TASK run on oxygen interstitial (O_i) in the vicinity of the monolayer MoS₂/a-Al₂O₃ interface, 0.2 Å into the monolayer MoS2 from interface 1, bonded to 1 S at charge 0, bonded to 1 Al + 1 S at charge -2 (remark: one site in one model; shallow levels aren't counted; includes a wider rearrangement of the stack) finished: q (stable for all E_F in the 1L-MoS₂ gap) = 0.00 e